formula & symmetry & case & functional & result & measured \\
\hline
Mg$_2$CdZn$_3$O$_6$ & P3m1 & - & PBEsol & average volume per atom 13 Å³/atom & - \\
cubic perovskite LaAlO$_3$ & - & ε$_{biax}$ = +1% in the (001) plane & optB86b-vdW & computed smallest valence-to-conduction band gap at the same k-point 3.533 eV & unstrained LaAlO3 (perovskite, R-3c): band gap 5.6 eV \\
Ge$_5$Si & Imm2 & -2% [100] uniaxial strain & HSE06@PBE & computed smallest valence-to-conduction band gap at the same k-point 1.117 eV & - \\
LiCaN & Pnma & +1% biaxial strain in the (001) plane & PET-OMat-S (machine-learned potential) & strain energy per atom 1.217 meV/atom; average of the two in-plane principal stresses (tension taken as positive) 1.346 GPa & - \\
Ta$_2$O$_5$ & Pmmn & cell parameters taken from V$_2$O$_5$ & PBEsol & computed energy band gap 2.6 eV & unstrained Ta2O5 (phase not stated): band gap 4.0 eV \\
NbW$_3$Se$_6$Te$_2$ & Pm & +0.8% [010] uniaxial strain & PBE+D3(BJ) & computed energy band gap 0.0 eV & - \\
ordered In$_{0.5}$Al$_{0.5}$B$_2$N$_3$ & P3m1 & - & PET-OMat-S (machine-learned potential) & B$_0$ 241 GPa & - \\
FeSi-type OsSi & P213 & - & PBE & B$_0$ 212 GPa & - \\